First-principles data

- bare silicon (001) surface with a 2×1 reconstruction, band of the umbrella of SiH3 bonded to Si (one mode per cell) at the reacting site after the step Si2H6(g) → Si2H5* + H* (at neighbouring atoms of two dimers in one row (bare Si and bare Ge)), in-plane cell area of 2.4 nm²: r²SCAN+rVV10 (remark: the product may have lower forms) harmonic wavenumber 852 cm⁻¹, harmonic vibrational frequency upon H-to-D isotopic substitution 632 cm⁻¹
- monoclinic ZrO2 (P21/c), Cl on O's site, on the 4e site with 3 Zr + 1 O neighbours at a mean 2.21 Å, in the growth that favours it most, with chemical potentials relative to the elements of -2.74 eV for Cl and -5.42 eV for O: r²SCAN with HSE06 band edges + a polaron self-interaction correction (remark: not converged with the cell's size; not checked against measurements) defect formation energy at the valence band maximum (q = 0) 2.83 eV
- cyclo[C(CH2)CHCHCHCHCH] adsorbed on Mo(110) precovered with 9.1 O per nm², in-plane cell area 1.75 nm²: optB88-vdW//rev-vdW-DF2 (remark: the same calculation in rev-vdW-DF2 missed its lab check on clean surfaces; the clean surface's cell may differ in width) change in adsorbate binding energy from the clean surface (positive = weakened, negative = strengthened) 1.31 eV
- hexagonal SiC (P63mc), As dopant on the Si sublattice at the C core of the 90° Shockley partial on the basal plane, 4H polytype, Burgers vector 1/3⟨1-100⟩, line along ⟨11-20⟩, glide plane (0001), core structure: glide set, with the double-period reconstruction, one defect per 12.3 Å of line: HSE06 on r²SCAN geometries (remark: the same calculation in r2SCAN missed its lab check in Si) defect–dislocation binding energy at E_F = E_V + 0.49 eV, positive for attraction 0.28 eV, defect–dislocation binding energy at E_F = E_V + 2.91 eV, positive for attraction 1.34 eV
- InP, Nb replacing In, charge +2, defect conc. 1E20 cm-3, w/o free-carrier scattering: PBEsol (partly with r²SCAN force constants) + T-matrix and Boltzmann transport (remark: the same calculation in r2SCAN missed its lab check on dopants that give free carriers; the defect's scattering is probably a little low; from a small supercell, whose images affect the defect strongly) 200 K lattice thermal conductivity 27.4 W/m-K, 400 K lattice thermal conductivity 15.7 W/m-K, 600 K lattice thermal conductivity 11.0 W/m-K
- gas-phase ion-pair formation e⁻ + Nb(NEt2) → Nb⁻ + NEt2⁺ (rearranged) + e⁻: r²SCAN-D4//ωB97X-D3(BJ) (remark: not checked against measurements; an atom's spin-orbit lowering may be too small) thermochemical threshold E_th(0 K) 8.08 eV
- amorphous oxide with a metal composition of In:Ga:Zn = 2:1:3, Zn atom (neighbours O at 1.90, 1.92, 1.99 and 2.12 Å; nearest metal Ga at 2.83 Å; 6.59 Å from the defect) at an O vacancy (charge +1; the missing O was bonded to 3 In and 1 Zn; nearest metals In at 2.3 Å, In at 2.4 Å, Zn at 2.5 Å, In at 2.8 Å and Ga at 3.0 Å): r2SCAN (remark: not checked against measurements; a learned potential made the glass; the isotropic part lacks core polarization; this form is never the stable one in HSE06) A_iso(⁶⁷Zn) -7.2 MHz, ⁶⁷Zn hyperfine tensor eigenvalue closest to zero -6.3 MHz, intermediate-magnitude principal value of the ⁶⁷Zn hyperfine tensor -7.2 MHz, principal ⁶⁷Zn HFCC (largest in magnitude) -7.9 MHz
- reaction 3 Ir(EtCp)(cod)(g) + 5 SiH2Cl2(g) → Ir3Si5(s) + 3 cyclo[C(CHCH3)CHCHCHCH](g) + 3 CHCCCH(g) + 6 C2H2(g) + 21/2 H2(g) + 10 HCl(g), cod: 1,5-cyclooctadiene: CCSD(T) with measured sublimation enthalpies and rev-vdW-DF2's formation energy of the solid reaction enthalpy ΔH at T = 298 K 31.93 eV